Calculated properties

formula & space group & system & functional & remark & result \\
\hline
rocksalt titanium carbide & Fm-3m, No. 225 & uniaxially strained by +0.5% along [110] & MEAM (force field) & without LO-TO splitting & maximum zone-center phonon frequency (no LO-TO splitting) 698 cm-1 \\
TiRhAl2 & P4/mmm & - & r²SCAN & - & calculated E$_{gap}$ 0.00 eV \\